Calculated properties

Within hybrid DFT (HSE06), the (11-20) face of MgHf<sub>2</sub>C (space group R-3m) (4.9 Å slab) is found to have a calculated bandgap energy of 0.00 eV.

Within DFT (r2SCAN), the (101) face of Mg<sub>4</sub>FeRh<sub>5</sub> (space group P4/mmm) (9.0 Å slab) is found to have a surface energy of 2.03 J m-2.

A neutral S vacancy (next to 1 Pt and 2 Sn) in TiSn2PtS8 (space group P2/m) (24-atom cell, from the pure elements) was studied in SevenNet-0 (machine-learned potential) (remark: doubtful: it includes the strain energy of another functional's geometry), where its formation energy E<sub>f</sub> equals 0.55 eV.

Within hybrid DFT (HSE06), a neutral Pt-on-Ga antisite (site 1 of 3) in Y2RuPt3Ga4 (space group P-4m2) (30-atom cell, from the pure elements) (remark: doubtful: it includes the strain energy of another functional's geometry) is found to have a formation energy E<sub>f</sub> of 0.64 eV.

Zn<sub>2</sub>CuGaS<sub>4</sub> (space group I-42m) was studied in hybrid DFT (HSE06), where its E<sub>f</sub> equals -0.83 eV per atom.

Within HISS, the (001) surface of CaMgS2 (space group Cmcm) (8.2 Å film) is found to have a calculated lowest direct band-gap energy E<sub>dir</sub> of 4.660 eV.

Co<sub>3</sub>Ni (space group Pmmn) was studied in MEAM (force field), where its shear modulus (VRH average) equals 88.21 GPa, its aggregate Young's modulus Y (VRH) equals 230.2 GPa, its Poisson's ratio (Hill) equals 0.305, its isotropic aggregate V<sub>P</sub> equals 5.962 km/s, its polycrystalline transverse sound velocity equals 3.158 km/s and its Debye temperature from elastic wave velocities equals 471.8 K.

NbWCl<sub>8</sub> (space group C2) was studied in rev-vdW-DF2, where its E<sub>f</sub> equals -1.23 eV per atom.

Sr<sub>2</sub>TiCrO<sub>6</sub> (space group Fm-3m) was studied in DFT-PBEsol, where its DOS within ~0.4 eV of E<sub>F</sub> equals 0.290 states/eV per atom, its spin polarization near the Fermi level equals 97.54 % and its maximum site-projected spin moment equals 1.625 μ_B.

Within hybrid DFT (HSE06), P incorporated on the S sublattice in HgGe<sub>2</sub>S<sub>2</sub> (space group R-3m) (substituted fraction x = 1/14) (remark: doubtful: it includes the strain energy of another functional's geometry) is found to have a substitution energy E<sub>sub</sub> of 0.48 eV.

Within DFT (r2SCAN), the (10-11) face of AgCu<sub>8</sub> (space group R-3) (15.1 Å slab) is found to have a DOS within ~0.2 eV of E<sub>F</sub> of 0.286 states/eV per atom.

Sc<sub>2</sub>Pd<sub>3</sub>Al (space group P-3m1) was studied in vdW-DF3-opt2, where its DOS within ~0.4 eV of E<sub>F</sub> equals 0.575 states/eV per atom.

Within HSEsol, the (100) surface of Ba2Au (space group I4/mcm) (15.7 Å film) is found to have a calculated bandgap energy of 0.00 eV.

S substituting for O (site 1 of 2) in MgBi2O6 (space group P42/mnm) (1 in 24) was studied in DFT-PBEsol, where its substitution energy E<sub>sub</sub> equals 2.74 eV.

Within r²SCAN+SOC, Sn substituting for Sb in Ti2PSb (space group P63/mmc) (1 in 8) is found to have a DOS within ~0.4 eV of E<sub>F</sub> of 0.515 states/eV per atom.

Within DFT-PBEsol, LaY<sub>3</sub>Sb<sub>3</sub>Bi (space group Immm) is found to have an E<sub>f</sub> of -1.13 eV per atom.